{"formula": "Al2Ga2In4SbAs7", "sg": "Amm2, no. 38", "xc": "MACE-MPA-0 (machine-learned potential)", "B0 [GPa]": 56}
{"formula": "Ca2SeS", "sg": "P4/mmm", "xc": "GGA-PBEsol", "B0 [GPa]": 57}
{"formula": "Si2CSn", "sg": "I-42d, no. 122", "xc": "GGA-PBEsol", "B0 [GPa]": 114}
{"formula": "As3P", "sg": "R-3m, no. 166", "xc": "rev-vdW-DF2", "B0 [GPa]": 50}
{"formula": "SiSe2", "sg": "I-42d, no. 122", "xc": "SevenNet-l3i5+D3(BJ) (machine-learned potential)", "B0 [GPa]": 26}
{"formula": "CrTaC2", "sg": "P-6", "xc": "PET-OMat-S (machine-learned potential)", "B0 [GPa]": 294}
{"formula": "PtPdSi2", "sg": "Pmn21", "xc": "PET-OMat-S (machine-learned potential)", "B0 [GPa]": 158}
{"formula": "Pt4Ni2Si3", "sg": "Amm2, no. 38", "xc": "MACE-MPA-0 (machine-learned potential)", "B0 [GPa]": 173}
{"formula": "SrCaOsH6", "sg": "F-43m", "xc": "MACE-MPA-0+D3(BJ) (machine-learned potential)", "B0 [GPa]": 63}
{"formula": "PbTiSr2O6", "sg": "P4mm, no. 99", "xc": "GGA-PBE", "B0 [GPa]": 80}
{"formula": "CdSrGeTe4", "sg": "P-42m, no. 111", "xc": "PET-OMat-S+D3(BJ) (machine-learned potential)", "B0 [GPa]": 26}
{"formula": "Ti2N2O", "sg": "Cmc21", "xc": "GGA-PBE", "B0 [GPa]": 102}
{"formula": "Ga3InC3", "sg": "P-6m2, no. 187", "xc": "PET-OMat-S (machine-learned potential)", "B0 [GPa]": 110}
{"formula": "AuCuSn2", "sg": "P-6m2", "xc": "PET-OMat-S (machine-learned potential)", "B0 [GPa]": 71}
{"formula": "MoFeGe2", "sg": "P2_1, no. 4", "xc": "PET-OMat-S (machine-learned potential)", "B0 [GPa]": 147}
{"formula": "MoRuN2", "sg": "P63/mmc", "xc": "PET-OMat-S (machine-learned potential)", "B0 [GPa]": 285}